{"compound": "Sc2InN3(10-10)", "space_group": "#164", "system": "film thickness 11.2 Å", "method": "SevenNet-0 (machine-learned potential)", "surface energy [J/m2]": 2.14}
{"compound": "Y4BiSb3", "space_group": "#221", "method": "PBE", "density [g/cm³]": 6.370, "mean distance to the nearest neighbour [Å]": 3.118, "lattice constant a [Å]": 6.235, "mean distance from Bi to its 6 nearest neighbours [Å]": 3.118, "mean distance from Sb to its 6 nearest neighbours [Å]": 3.118}
{"compound": "CrAu3", "space_group": "#221", "method": "SevenNet-0 (machine-learned potential)", "energy of formation [eV/atom]": 0.06}
{"compound": "KNaSe", "space_group": "#216", "method": "HSE06@PBE", "calculated band gap [eV]": 2.95}
{"compound": "MoReSe4", "space_group": "Cm", "system": "sheet, 2 layers", "method": "PBE+D3(BJ)", "work function [eV]": 4.17}
{"compound": "PbTiCl3I3", "space_group": "#143", "system": "2D sheet, 1 monolayer", "method": "LDA", "electron affinity [eV]": 5.22}
{"compound": "MgZn3Te4", "space_group": "P-43m", "method": "PBE", "highest zone-centre vibration of the computed cell [cm⁻¹]": 255.0, "energy of mixing from MgTe and ZnTe in the F-43m structure [meV/atom]": 12.71}
{"compound": "SrMgSnZrO6", "space_group": "I-4", "method": "PBE", "remark": "doubtful: it includes the strain energy of another functional's geometry", "energy of formation [eV/atom]": -2.55}
{"compound": "cuprite-type Ag2O(111)", "system": "film thickness 10.9 Å", "method": "PBE+D3(BJ)", "electron affinity [eV]": 4.66}
{"compound": "Cd4Se3S", "space_group": "#215", "system": "neutral missing sulfur atom (VS), 32-site supercell", "method": "PBE", "mean outward shift of the defect site's first shell of neighbours [Å]": -0.041, "largest shift of a host atom [Å]": 0.695}
{"compound": "SnGeO2", "space_group": "P4/nmm", "system": "neutral Cu interstitial, 32-atom cell, from the pure elements", "method": "PET-MAD-S 1.6 (machine-learned potential)", "remark": "doubtful: it includes the strain energy of another functional's geometry", "defect formation energy [eV]": 1.87}
{"compound": "LiCa4GaAs4", "space_group": "#8", "method": "PBE", "shortest distance between two atoms [Å]": 2.479}